First-principles data

- ZnBeSe2 [I-42d, No. 122]: diffusion Monte Carlo on cohesion (with LDA's fixed nodes) DMC atomization energy per atom 3.39 eV per atom